{"compound": "BaSn2O3", "space_group": "C2/c", "system": "N on O's site, site 4e at 0 0.63 0.25, in the growth that favours it most", "method": "r2SCAN with HSE06 band edges", "remark": "further charges may be stable", "formation energy E_f of the defect with charge -1 for a Fermi level at the top of the valence band [eV]": 2.63}
{"compound": "CdZn4Te4S", "space_group": "Imm2", "system": "interstitial H, in the growth that favours it most", "method": "r2SCAN+rVV10 with HSE06 band edges", "ΔH_f (E_F = E_VBM + E_g/2) [eV]": 2.04}
{"compound": "tetragonal lanthanum oxyfluoride", "space_group": "P4/nmm", "system": "Co atom occupying a La lattice site (CoLa)", "method": "DFT-HSE06", "E(0/+) - E_VBM [eV]": 0.95, "E_CBM - E(0/+) [eV]": 5.41, "E(−/0) - E_VBM [eV]": 2.89, "E_CBM - E(−/0) [eV]": 3.48, "E(2−/−) - E_VBM [eV]": 4.32, "E_CBM - E(2−/−) [eV]": 2.05}
{"compound": "Sr7Hf(BO3)6", "space_group": "R-3", "system": "H interstitial (H_i)", "method": "r2SCAN with HSE06 band edges", "E(−/+) - E_VBM [eV]": 3.55, "E_CBM - E(−/+) [eV]": 2.58}